First-principles data

formula; symmetry; case; functional; remark; result
MoPd5; Cmmm; (010) surface, 5.8 Å film; DFT-LDA; -; workfunction 4.71 eV
FeMn2CoNi8; P-31m; -; MEAM (force field); -; atomic volume 11.3 A^3/atom
RhHfP; #157; -; DFT-LDA; -; density of states within about 0.4 eV of the Fermi energy 0.480 states/eV per atom
HfGeSi2O8; Cmm2; N substituting for O (next to 1 Ge, 1 Hf and 1 Si), 1 in 16; DD-r2SCANH; -; "theoretical width of the largest electronic gap close to EF 4.080 eV; theoretical ε(lowest unoccupied) − ε(highest occupied) 4.080 eV; total magnetic moment per cell 1 μ_B; maximum spin magnetic moment on a single atom 0.691 μ_B"
Al2NiPtTi2; #187; -; r2SCAN meta-GGA; -; heat of formation -0.73 eV atom⁻¹
Co3FeGe; #63; (010) surface plane, 14.1 Å thick film; DFT (PBEsol); -; "spin polarization P close to the Fermi level -30.53 %; maximum spin magnetic moment on a single atom 2.688 μ_B"
HfPt2S6; R-3; -; r2SCAN+D3(BJ)-ATM; -; theoretical band-gap energy 1.49 eV
UGe3; #221; (111) surface plane, 9.6 Å thick film; HSE06 hybrid DFT; doubtful: it includes the strain energy of another functional's geometry; γ_surf 1.21 J/m²
ZnRh2Mg; #123; neutral Rh(Mg) defect, 32 atoms/cell; HSEsol; -; density of states within about 0.4 eV of the Fermi energy 0.425 states/eV per atom
SnZn3CdO6; #160; neutral Sn(Zn) defect (site 2 of 3), relative to the pure elements, supercell of 33 atoms; DFT-LDA; doubtful: it includes the strain energy of another functional's geometry; energy of formation -0.59 eV
Ru2Cr; #12; (100) surface plane, 4.6 Å thick film; r2SCAN meta-GGA; -; γ_surf 2.93 J/m²
Sc10Sb5As3Se2; #6; -; HISS; -; atomic volume 22.8 A^3/atom
Ga2PdY; #63; (010) surface plane, 5.0 Å thick film; vdW-DF2; -; workfunction 3.15 eV
NbZrHf2S8; #156; P(S) defect (site 1 of 8), 1 in every 24 substituted; r2SCAN+D3(BJ); -; ΔE_sub 2.91 eV
Pt3Mo; #139; neutral V(Pt) defect (site 2 of 2), 36 atoms/cell; r2SCAN meta-GGA; -; "average outward displacement of the defect's nearest neighbors -0.058 Å; displacement d_max of the most displaced host atom 0.089 Å"
Y3Ir7Ni2; C2/m; neutral Ir vacancy (7-fold site), 36-atom cell, from the pure elements; HSE06 hybrid DFT; doubtful: it includes the strain energy of another functional's geometry; energy of formation 2.04 eV
WYN3; #11; -; r2SCAN meta-GGA; -; "a-axis lattice constant 5.713 Å; unit-cell parameter b 3.632 Å; cell length c 7.925 Å"
GaRhLa; #129; (100) surface plane, 4.3 Å thick film; WC; -; workfunction 3.03 eV
Zn3HgMg2Te6; #156; Br(Te) defect (site 1 of 6), 1 in every 18 substituted; HSE06 hybrid DFT; -; "theoretical width of the largest electronic gap close to EF 0.825 eV; theoretical ε(lowest unoccupied) − ε(highest occupied) 0.000 eV"
face-centered tetragonal indium; -; Au(In) defect, 1 in every 32 substituted; HSE06 hybrid DFT; -; ΔE_sub -0.02 eV
VTi2Si3; #38; -; DFT (PBEsol); -; density of states within about 0.2 eV of the Fermi energy 0.660 states/eV per atom
Cd2STe; #156; N(S) defect (site 2 of 3), 1 in every 9 substituted; DFT (PBEsol); -; ΔE_sub 3.29 eV
Ga3MnLa3Ge2; #189; -; TASK; not the ground state; "density of states within about 0.2 eV of the Fermi energy 0.384 states/eV per atom; spin polarization P close to the Fermi level 10.69 %; maximum spin magnetic moment on a single atom 3.888 μ_B"
Sc3CoIn; P63/mmc; (10-10) surface, 5.9 Å film; HSE06 hybrid DFT; doubtful: it includes the strain energy of another functional's geometry; γ_surf 1.10 J/m²
Sr2Bi2O2S3; C2/m; -; ωB97X; -; "theoretical width of the largest electronic gap close to EF 6.224 eV; theoretical ε(lowest unoccupied) − ε(highest occupied) 6.224 eV"
Ba2GeO2S2; P21/m; (010) surface, 12.2 Å film; N12; -; E_vac − E_VBM 5.38 eV
SnZrTe4; #10; -; rVV10; -; theoretical band-gap energy 0.00 eV
Ge2N2O; #36; In(Ge) defect, 1 in every 16 substituted; r2SCAN-L; -; "total magnetic moment per cell 1 μ_B; maximum spin magnetic moment on a single atom 0.217 μ_B"
Cu2MnO5; #12; -; r2SCAN meta-GGA; -; "a-axis lattice constant 9.250 Å; unit-cell parameter b 6.444 Å; cell length c 8.169 Å"
AlHf2N; #166; (11-20) surface plane, 6.3 Å thick film; r2SCAN meta-GGA; -; density of states within about 0.2 eV of the Fermi energy 0.523 states/eV per atom
In3RhIr2Mg3; #189; (10-10) surface plane, 6.6 Å thick film; HSE06 hybrid DFT; doubtful: it includes the strain energy of another functional's geometry; γ_surf 1.41 J/m²
SnPbSe3; #5; -; DFT (PBEsol); -; "a-axis lattice constant 5.489 Å; unit-cell parameter b 10.07 Å; cell length c 5.512 Å; mass density 6.133 g/cm3; mean nearest-neighbor separation 2.769 Å; average distance d_avg from Pb to the 7 nearest atoms 3.191 Å"